At the PET-OMat-S+D3(BJ) (machine-learned potential) level, Li2SiSe2S (space group Cmc21) shows an E$_{form}$ of -0.97 eV/atom.

At the vdW-DF2 level, V$_{2}$SrO$_{6}$ (space group C2/c, no. 15) (remark: doubtful: it includes the strain energy of another functional's geometry) shows an E$_{form}$ of -2.95 eV/atom.

At the HSE level, LaSrAsS (space group R3m, no. 160) shows an E$_{form}$ of -2.00 eV/atom.

At the DFT-LDA level, Tl$_{2}$TeCl$_{4}$Br$_{2}$ (space group I4/m, no. 87) (remark: doubtful: it includes the strain energy of another functional's geometry) shows an E$_{form}$ of -0.88 eV/atom.